DFT results

Task: estimate the r²SCAN result for Ni2Cu (Immm, No. 71).
Answer: maximum ρλ over the transport axes 7.78 ×10⁻¹⁶ Ω m² and spin polarization P of the electric current 56 %

Q: What does r²SCAN give for CaPtGa4 (Cmcm, No. 63)?
A: The maximum ρλ over the transport axes is 23.0 ×10⁻¹⁶ Ω m².

Task: estimate the r²SCAN result for W2N3 (P31, No. 144).
Answer: maximum ρλ over the transport axes 438 ×10⁻¹⁶ Ω m²

Task: estimate the r²SCAN result for Sc2Rh5InGe2 (P4/mbm).
Answer: maximum ρλ over the transport axes 87.9 ×10⁻¹⁶ Ω m²

Task: estimate the r²SCAN result for NbRh4Zn3 (P4/mmm, No. 123).
Answer: maximum ρλ over the transport axes 23.6 ×10⁻¹⁶ Ω m²

Q: What does r²SCAN give for LaY2Mg3 (P4/mmm, No. 123)?
A: The maximum ρλ over the transport axes is 19.4 ×10⁻¹⁶ Ω m² and the spin polarization P of the electric current is 1 %.

Task: estimate the r²SCAN result for Ca2Zn3GaGe4 (P-4m2, No. 115).
Answer: maximum ρλ over the transport axes 321 ×10⁻¹⁶ Ω m²

Task: estimate the r²SCAN result for Y2AgZn3Al4 (P-4m2, No. 115).
Answer: maximum ρλ over the transport axes 17.3 ×10⁻¹⁶ Ω m²

Q: What does r²SCAN give for Ag6(AsF6)F6 (R-3, No. 148)?
A: The maximum ρλ over the transport axes is 345 ×10⁻¹⁶ Ω m² and the spin polarization P of the electric current is -99 %.

Task: estimate the r²SCAN result for La3MgSn12 (P4/mmm, No. 123).
Answer: maximum ρλ over the transport axes 13.8 ×10⁻¹⁶ Ω m²

Task: estimate the r²SCAN result for Ba3Pd4Ag2 (C2/m, No. 12).
Answer: maximum ρλ over the transport axes 58.0 ×10⁻¹⁶ Ω m²

Task: estimate the r²SCAN result for Ti4InBiN2 (P-6m2, No. 187).
Answer: maximum ρλ over the transport axes 46.7 ×10⁻¹⁶ Ω m²

Q: What does r²SCAN give for ZrNi4Al2 (P21/m, No. 11)?
A: The maximum ρλ over the transport axes is 26.1 ×10⁻¹⁶ Ω m².

Task: estimate the r²SCAN result for NiZn2Si2 (C2/m).
Answer: maximum ρλ over the transport axes 24.6 ×10⁻¹⁶ Ω m²

Task: estimate the r²SCAN result for La5InAl2 (I4/mcm, No. 140).
Answer: maximum ρλ over the transport axes 47.5 ×10⁻¹⁶ Ω m² and spin polarization P of the electric current 24 %

Task: estimate the r²SCAN result for YPt2Si2 (P4/nmm, No. 129).
Answer: maximum ρλ over the transport axes 20.2 ×10⁻¹⁶ Ω m²

Task: estimate the r²SCAN result for Pd9AlSn2 (P4/mmm, No. 123).
Answer: maximum ρλ over the transport axes 16.4 ×10⁻¹⁶ Ω m²

Task: estimate the r²SCAN result for CaV2Ga4 (I4/mmm, No. 139).
Answer: maximum ρλ over the transport axes 76.7 ×10⁻¹⁶ Ω m²

Task: estimate the r²SCAN result for AcPd4H6 (P1, No. 1).
Answer: maximum ρλ over the transport axes 44.4 ×10⁻¹⁶ Ω m²

Task: estimate the r²SCAN result for Mg6AgSn (P-6m2, No. 187).
Answer: maximum ρλ over the transport axes 17.7 ×10⁻¹⁶ Ω m²

Q: What does r²SCAN give for Zr4Co2Al5 (P2/m, No. 10)?
A: The maximum ρλ over the transport axes is 42.6 ×10⁻¹⁶ Ω m².

Task: estimate the r²SCAN result for La3GeSi (Pmmn, No. 59).
Answer: maximum ρλ over the transport axes 43.0 ×10⁻¹⁶ Ω m² and spin polarization P of the electric current 59 %

Task: estimate the r²SCAN result for CaPt2Cu3 (P6/mmm, No. 191).
Answer: maximum ρλ over the transport axes 14.0 ×10⁻¹⁶ Ω m²

Q: What does r²SCAN+U+rVV10 give for CsCuMn2I8 (P-3, No. 147)?
A: The maximum ρλ over the transport axes is 152 ×10⁻¹⁶ Ω m² and the spin polarization P of the electric current is 100 %.